Calculated properties

transition-state theory on HSE06-D3(BJ)//r2SCAN+rVV10 predicts that (cyclopentadienyl)tris(dimethylamido)hafnium adsorbed on bare amorphous HfO2 (1.19 nm² cell) (remark: not checked against measurements; crowded by its periodic images; one patch of a glass that a learned potential made) has an E_a(molecular desorption, 250 °C) in the Arrhenius rate law of 3.20 eV, a log10 of the molecular desorption rate constant in s⁻¹ at 150 °C of -14.3, a log10 of the molecular desorption rate constant in s⁻¹ at 250 °C of -7.0, a log10 of the molecular desorption rate constant in s⁻¹ at 350 °C of -2.1 and a log10 of the molecular desorption rate constant in s⁻¹ at 450 °C of 1.5.